Computed values

formula  case  functional  remark  result
cyclo[CH(SiH)CHCHCHCH]* ⟶ (Cp)* + SiH* on Ti5Si3(0001) with mixed Si/Ti termination  -  harmonic transition-state theory on r2SCAN+rVV10//rev-vdW-DF2  the same calculation in rev-vdW-DF2 missed its lab check on barriers; run without spin, with rev-vdW-DF2's change with spin added; the program warned about an electronic state  log₁₀ of the forward rate constant kf (s⁻¹) at 200 °C 10.4; log₁₀ of the forward rate constant kf (s⁻¹) at 300 °C 10.9; log₁₀ of the forward rate constant kf (s⁻¹) at 400 °C 11.3; common logarithm of the rate constant of the back reaction in s⁻¹ per site, at 300 °C and unit coverages 1.1
CH3OH(ad) → CH3O(ad) + H(ad) on EtCp/Rh(111) (EtCp precoverage 1.9 × 10¹⁴ cm⁻²)  1.57 nm² surface supercell  harmonic transition-state theory on optB88-vdW//rev-vdW-DF2  the same calculation in rev-vdW-DF2 missed its lab check on clean surfaces' barriers  log₁₀ of the forward rate constant kf (s⁻¹) at 200 °C 5.3; log₁₀ of the forward rate constant kf (s⁻¹) at 300 °C 6.4; log₁₀ of the forward rate constant kf (s⁻¹) at 400 °C 7.2; common logarithm of the rate constant of the back reaction in s⁻¹ per site, at 300 °C and unit coverages 6.9
reaction Al(CH3)3Cl* + Cu* → Al(CH3)2Cl* + Cu(CH3)* on Al/Cu-terminated η2-CuAl(001) (axes b < c < a)  -  harmonic transition-state theory on r2SCAN+rVV10//rev-vdW-DF2  the same calculation in rev-vdW-DF2 missed its lab check on barriers  log10 of the forward rate constant in s⁻¹ at 200 °C, per site at unit coverages 7.8; log10 of the forward rate constant in s⁻¹ at 300 °C, per site at unit coverages 8.9; log10 of the forward rate constant in s⁻¹ at 400 °C, per site at unit coverages 9.7; common logarithm of the rate constant of the back reaction in s⁻¹ per site, at 300 °C and unit coverages 0.0
the reaction Ir(acac)(CO)2* → Ir(CH3C(O)CC(CH3)O)(CO)2* + H* on Ir(111) precovered with 7.4 O per nm²  1.61 nm² cell, acac: acetylacetonate  harmonic transition-state theory on RPBE//rev-vdW-DF2  the barrier may be far too high, as the path may not begin at the reactant's lowest pose; may be too fast, as any rise to the separated fragments isn't counted; the reactant is unbound in this method, so this means little  log₁₀ of the forward rate constant kf (s⁻¹) at 200 °C -9.7; log₁₀ of the forward rate constant kf (s⁻¹) at 300 °C -5.8; log₁₀ of the forward rate constant kf (s⁻¹) at 400 °C -3.1
CH3N(CH3)CH(O)CHN(CH3)CH3* → CH3N(CH2)CHCH(O)N(CH3)CH3* + H* on Co(0001)  -  harmonic transition-state theory on RPBE//rev-vdW-DF2  -  log₁₀ of the forward rate constant kf (s⁻¹) at 200 °C 4.2; log₁₀ of the forward rate constant kf (s⁻¹) at 300 °C 5.7; log₁₀ of the forward rate constant kf (s⁻¹) at 400 °C 6.8; common logarithm of the rate constant of the back reaction in s⁻¹ per site, at 300 °C and unit coverages 4.8
I elimination from adsorbed SiH2I to adsorbed SiH2 on Si-terminated ZrSi2(021) (lattice axes c < a < b)  -  harmonic transition-state theory on optB88-vdW//rev-vdW-DF2  the same calculation in rev-vdW-DF2 missed its lab check on barriers; a pose with a barely broken bond is lower  log₁₀ of the forward rate constant kf (s⁻¹) at 200 °C 10.9; log₁₀ of the forward rate constant kf (s⁻¹) at 300 °C 11.3; log₁₀ of the forward rate constant kf (s⁻¹) at 400 °C 11.6
reaction MoO2Br2* → MoOBr2* + O* on Si-terminated tetragonal MoSi2(112) precovered with 6.5 CH3 per nm²  1.24 nm² surface supercell  harmonic transition-state theory on r2SCAN+rVV10//rev-vdW-DF2  the same calculation in rev-vdW-DF2 missed its lab check on clean surfaces' barriers; the surface itself rearranges; the layer rearranges into a higher form than its reference, and a lower one may exist; it may split as it lands; the layer has a lower arrangement that the search missed; the saddle has no imaginary mode on a rigid slab; may include a further rebuilding of the surface; may be too fast, as any rise to the separated fragments isn't counted  log₁₀ of the forward rate constant kf (s⁻¹) at 200 °C 10.4; log₁₀ of the forward rate constant kf (s⁻¹) at 300 °C 10.8; log₁₀ of the forward rate constant kf (s⁻¹) at 400 °C 11.1
reaction HI* → H* + I* on Ru(0001) precovered with 1.3 PhEt per nm²  1.59 nm² cell, PhEt: ethylbenzene  harmonic transition-state theory on r2SCAN+rVV10//rev-vdW-DF2  the same calculation in rev-vdW-DF2 missed its lab check on clean surfaces' barriers  log₁₀ of the forward rate constant kf (s⁻¹) at 200 °C 10.9; log₁₀ of the forward rate constant kf (s⁻¹) at 300 °C 11.2; log₁₀ of the forward rate constant kf (s⁻¹) at 400 °C 11.5; common logarithm of the rate constant of the back reaction in s⁻¹ per site, at 300 °C and unit coverages -9.4
the reaction AlH3F* → AlH2F* + H* on Al/Ru-terminated RuAl(110)  -  harmonic transition-state theory on RPBE//rev-vdW-DF2  the barrier may be too low, as DFT didn't follow the whole path  log₁₀ of the forward rate constant kf (s⁻¹) at 200 °C 12.7; log₁₀ of the forward rate constant kf (s⁻¹) at 300 °C 12.8; log₁₀ of the forward rate constant kf (s⁻¹) at 400 °C 12.9; common logarithm of the rate constant of the back reaction in s⁻¹ per site, at 300 °C and unit coverages 2.6
the reaction TaBr5* → TaBr4* + Br* on Al-terminated Al3Ta(110) precovered with 5.0 C2H5 per nm²  1.4 nm² cell  harmonic transition-state theory on optB88-vdW//rev-vdW-DF2  the same calculation in rev-vdW-DF2 missed its lab check on clean surfaces' barriers; the layer rearranges into a higher form than its reference, and a lower one may exist; may be too fast, as any rise to the separated fragments isn't counted  log₁₀ of the forward rate constant kf (s⁻¹) at 200 °C 5.7; log₁₀ of the forward rate constant kf (s⁻¹) at 300 °C 7.0; log₁₀ of the forward rate constant kf (s⁻¹) at 400 °C 7.9; log10 of the probability of reaction per impinging gas molecule at 300 °C, provided the layer does not block it -4.6
SiHCl3* scission to SiCl3* + H* on Si-terminated RhSi (011) (MnP structure type, axis convention b < a < c) precovered by 7.6 Cl nm⁻²  1.58 nm² surface supercell  harmonic transition-state theory on optB88-vdW//rev-vdW-DF2  the same calculation in rev-vdW-DF2 missed its lab check on clean surfaces' barriers; the layer rearranges into a higher form than its reference, and a lower one may exist; may be too fast, as any rise to the separated fragments isn't counted  log₁₀ of the forward rate constant kf (s⁻¹) at 200 °C -1.0; log₁₀ of the forward rate constant kf (s⁻¹) at 300 °C 1.1; log₁₀ of the forward rate constant kf (s⁻¹) at 400 °C 2.6; log10 of the probability of reaction per impinging gas molecule at 300 °C, provided the layer does not block it -11.2
reaction PtO(MeCp)* → Pt(MeCp)* + O* on Pt(111)  -  harmonic transition-state theory on RPBE//rev-vdW-DF2  an adsorbate's ring lies on the surface, and has nearly left its metal  log₁₀ of the forward rate constant kf (s⁻¹) at 200 °C 12.4; log₁₀ of the forward rate constant kf (s⁻¹) at 300 °C 12.6; log₁₀ of the forward rate constant kf (s⁻¹) at 400 °C 12.8
the reaction Al(EtCp)Cl* → AlCl* + (EtCp)* on Al-terminated NiAl(100)  -  harmonic transition-state theory on rev-vdW-DF2  this method missed its lab check on barriers; an adsorbate's ring lies on the surface, and has nearly left its metal; the barrier may be far too high, as the path may not begin at the reactant's lowest pose; no saddle, as the path falls straight to the products  log₁₀ of the forward rate constant kf (s⁻¹) at 200 °C 8.2; log₁₀ of the forward rate constant kf (s⁻¹) at 300 °C 9.4; log₁₀ of the forward rate constant kf (s⁻¹) at 400 °C 10.2
reaction AlI* + H* → Al* + HI* on Al/Cu-terminated θ-CuAl2(101)  -  harmonic transition-state theory on r2SCAN+rVV10//rev-vdW-DF2  the same calculation in rev-vdW-DF2 missed its lab check on barriers; only an estimate, as no saddle converged  log10 of the forward rate constant in s⁻¹ at 200 °C, per site at unit coverages -7.7; log10 of the forward rate constant in s⁻¹ at 300 °C, per site at unit coverages -4.0; log10 of the forward rate constant in s⁻¹ at 400 °C, per site at unit coverages -1.4; common logarithm of the rate constant of the back reaction in s⁻¹ per site, at 300 °C and unit coverages 10.1
surface reaction SiH3Cl* → SiH3* + Cl* on the (111) face of NiSi with mixed Ni–Si termination and 1.9 preadsorbed OCH(CH3)CH2N(CH3)2 per nm²  1.54 nm² cell, dmap: 1-dimethylamino-2-propoxide  harmonic transition-state theory on rev-vdW-DF2  this method missed its lab check on clean surfaces' barriers; the layer has a lower arrangement that the search missed; the barrier may be too low, as DFT didn't follow the whole path  log₁₀ of the forward rate constant kf (s⁻¹) at 200 °C 10.8; log₁₀ of the forward rate constant kf (s⁻¹) at 300 °C 11.1; log₁₀ of the forward rate constant kf (s⁻¹) at 400 °C 11.3; common logarithm of the rate constant of the back reaction in s⁻¹ per site, at 300 °C and unit coverages 2.1; log10 of the probability of reaction per impinging gas molecule at 300 °C, provided the layer does not block it -0.2
the reaction Mo((CH3)3CN)2Cl2* → Mo(CH3C(CH2)(CH3)N)((CH3)3CN)Cl2* + H* on Mo(110) precovered with 11.4 O per nm²  1.75 nm² cell  harmonic transition-state theory on optB88-vdW//rev-vdW-DF2  the same calculation in rev-vdW-DF2 missed its lab check on clean surfaces' barriers; the layer rearranges into a higher form than its reference, and a lower one may exist; it may split as it lands; the layer has a lower arrangement that the search missed; the barrier may be too high, as the path starts above the reactants' lowest state; may be too fast, as any rise to the separated fragments isn't counted  log₁₀ of the forward rate constant kf (s⁻¹) at 200 °C -1.6; log₁₀ of the forward rate constant kf (s⁻¹) at 300 °C 1.1; log₁₀ of the forward rate constant kf (s⁻¹) at 400 °C 3.0